First-principles data

(010) Al5Ti surface (space group Cmmm), 12.5 Å thin film by EAM (force field) → surface energy 0.72 J/m2
(10-10) CoGa3Zr2 surface (space group P6_3/mmc), 13.5 Å thin film by PBEsol → surface energy 1.69 J/m2
V5Se2S2 (space group C2/m), (001) surface, 12.9 Å film by LDA (remark: doubtful: it includes the strain energy of another functional's geometry) → surface energy 0.94 J/m2
(11-20) Al3Cu2Ta3 surface (space group P3m1), 8.7 Å thin film by PBEsol → surface energy 1.82 J/m2
(11-20) C2Y3 surface (space group R-3m), 7.2 Å thin film by SevenNet-l3i5 (machine-learned potential) → surface energy 1.34 J/m2
Pd5Ag4Zn (space group P4/mmm), (110) surface, 4.0 Å film by r2SCAN → surface energy 1.37 J/m2
(11-20) AlCu4Ni2 surface (space group R3m), 6.4 Å thin film by PET-OMat-S (machine-learned potential) → surface energy 1.66 J/m2
(100) AsPRh surface (space group P2_1), 16.2 Å thin film by PBEsol → surface energy 1.21 J/m2
(100) CoCu3Ti4 surface (space group I4mm), 4.3 Å thin film by r2SCAN → surface energy 1.84 J/m2
(010) NiPt2Y3 surface (space group P2_1/m), 8.7 Å thin film by PBEsol → surface energy 1.48 J/m2
InAl2NAs2 (space group P3m1), (11-20) surface, 3.9 Å film by r2SCAN+rVV10 → surface energy 0.70 J/m2
(11-20) HfNTi surface (space group P3m1), 15.5 Å thin film by HSEsol (remark: doubtful: it includes the strain energy of another functional's geometry) → surface energy 2.49 J/m2
(010) Ti3W4 surface (space group Fmm2), 11.3 Å thin film by r2SCAN → surface energy 2.75 J/m2
Fe3Co (space group P4/nmm), (100) surface, 8.4 Å film by EAM (force field) → surface energy 1.84 J/m2
(001) SiTaV surface (space group Pnma), 11.8 Å thin film by SCAN+rVV10 (remark: doubtful: it includes the strain energy of another functional's geometry) → surface energy 3.22 J/m2
(110) FeHf2In surface (space group P4/mmm), 8.6 Å thin film by HSE06 (remark: doubtful: it includes the strain energy of another functional's geometry) → surface energy 1.67 J/m2
(0001) As2HgK2Na2 surface (space group R-3m), 9.4 Å thin film by HSE03 (remark: doubtful: it includes the strain energy of another functional's geometry) → surface energy 0.11 J/m2
(110) FeTi4Zn surface (space group P4/mmm), 8.3 Å thin film by LDA (remark: doubtful: it includes the strain energy of another functional's geometry) → surface energy 2.45 J/m2
Ti6Ga2C (space group Fm-3m), (111) surface, 18.7 Å film by AM05 (remark: doubtful: it includes the strain energy of another functional's geometry) → surface energy 2.13 J/m2
Mg3Y3IrZn2 (space group P-62m), (10-10) surface, 12.3 Å film by HSE06 (remark: doubtful: it includes the strain energy of another functional's geometry) → surface energy 1.09 J/m2
(100) CoGePr surface (space group P4/nmm), 4.1 Å thin film by PBEsol → surface energy 1.26 J/m2
La2WN4 (space group Fddd), (010) surface, 13.3 Å film by r2SCAN → surface energy 1.39 J/m2
(110) CaHf2N4Sc surface (space group Imma), 11.4 Å thin film by HISS (remark: doubtful: it includes the strain energy of another functional's geometry) → surface energy 1.30 J/m2
(11-20) GeHgS surface (space group P3m1), 5.3 Å thin film by r2SCAN → surface energy 0.31 J/m2